First-principles data

Formula; Symmetry; Case; Method; Remark; Result
NiAgB2Cl8; P-3m1; -; vdW-DF-C09; doubtful: the average over energy may be far from the value at the Fermi level itself, and can even change the other way; density of states within about 0.4 eV of the Fermi level 0.268 states/eV per atom
PdNi3Nb8; C2/m; -; MS-PBEl; -; density of states within about 0.4 eV of the Fermi level 0.833 states/eV per atom
YB6; Pm-3m; -; TASK; -; density of states within about 0.4 eV of the Fermi level 0.113 states/eV per atom
Cr8V3Ti; P-4m2; -; MN15-L; -; density of states within about 0.4 eV of the Fermi level 0.915 states/eV per atom
Cu9In4; P-43m; -; OFR2; -; density of states within about 0.4 eV of the Fermi level 0.192 states/eV per atom
NiVSi; Pnma; -; rSCAN; -; density of states within about 0.4 eV of the Fermi level 0.731 states/eV per atom
CuCo9Fe2; P4/mmm; -; r²SCAN; -; "density of states within about 0.4 eV of the Fermi level 0.751 states/eV per atom; spin polarisation near the Fermi level -63.60 %; largest spin moment on one atom 2.869 μB"
SnInCuO4; Imma; -; r²SCAN; -; density of states within about 0.4 eV of the Fermi level 0.839 states/eV per atom
BaSrCr4O8; P-31m; -; BEEF-vdW; -; "density of states within about 0.4 eV of the Fermi level 0.429 states/eV per atom; spin polarisation near the Fermi level 96.41 %; largest spin moment on one atom 2.756 μB"
ReWMoNbSe8; Pmm2; +1.5% biaxial (010) strain at constant perpendicular cell length; HSE12; -; density of states within about 0.4 eV of the Fermi level 0.235 states/eV per atom
Ba3Mn2S6; I4/mmm; spins ferromagnetic; GGA-PBEsol; -; "density of states within about 0.4 eV of the Fermi level 0.306 states/eV per atom; spin polarisation near the Fermi level 68.44 %; largest spin moment on one atom 3.489 μB"
Ag2ZnAlTe4; Ama2; -; HSE03; -; density of states within about 0.4 eV of the Fermi level 0.311 states/eV per atom
ZnMo2O4; Fd-3m; +0.75% strain applied along the [110] axis; GGA-PBEsol; -; "density of states within about 0.4 eV of the Fermi level 0.492 states/eV per atom; energy relative to the unstrained cell 0.166 meV/atom; uniaxial stress, positive in tension 0.752 GPa"
Sb3Te3O; P63/m; -; r²SCAN; doubtful; density of states within about 0.4 eV of the Fermi level 0.304 states/eV per atom
Al7Mo6; R-3m; uniaxial ε_[0001] = +2%, ε_⊥ = 0; HSE; -; density of states within about 0.4 eV of the Fermi level 0.443 states/eV per atom
CoTiGe; Pnma; -; r²SCAN; -; density of states within about 0.4 eV of the Fermi level 0.708 states/eV per atom
MoTaO5; P4/nmm; -; GGA-PBEsol; -; density of states within about 0.4 eV of the Fermi level 0.348 states/eV per atom
SnZrS3Se; Cm; -; DFT-LDA; -; density of states within about 0.4 eV of the Fermi level 0.216 states/eV per atom
Pd4TiHf; Pmma; -; r²SCAN; doubtful: it relaxed to a cell whose proportions differ from the given one's by over 8%; "density of states within about 0.4 eV of the Fermi level 0.561 states/eV per atom; energy relative to the Cmmm order -2.953 meV/atom"
In2Pt12ZrHf; I4/mmm; +4.5% biaxial (110) strain at constant perpendicular cell length; r²SCAN; -; "density of states within about 0.4 eV of the Fermi level 0.519 states/eV per atom; energy relative to the unstrained cell 86.39 meV/atom; mean in-plane stress, positive in tension 16.70 GPa"
Sn4SSe6Te; P3m1; -; DFT-LDA; -; density of states within about 0.4 eV of the Fermi level 0.167 states/eV per atom
Ni12Zr2Si7; P-3; -; r²SCAN; -; density of states within about 0.4 eV of the Fermi level 0.501 states/eV per atom
Ge7SiC8; R3m; under an applied pressure of 1 GPa; rev-vdW-DF2; -; density of states within about 0.4 eV of the Fermi level 0.162 states/eV per atom
Ni9Nb4Ti2; C2/m; -; HSE; -; density of states within about 0.4 eV of the Fermi level 0.646 states/eV per atom